According to optB86b-vdW on r²SCAN geometries, migration of the Ru interstitial in NiSi2 in Fm-3m (remark: not checked against measurements) has an activation energy for migration in three dimensions of 3.50 eV and a highest saddle-point energy along the Ru diffusion path relative to bulk Ru of 3.82 eV. According to r2SCAN, N on O's site near the interface of amorphous Al2O3 on amorphous In3GaZn2O8 (5.3 Å into the amorphous Al2O3 from interface 1, at a site bonded to 4 Al) (remark: one site in one model; one charge is only metastable; the same calculation in HSE06 missed its lab check) has an E(0/-1) − EV, with EV of amorphous In3GaZn2O8 of 1.20 eV.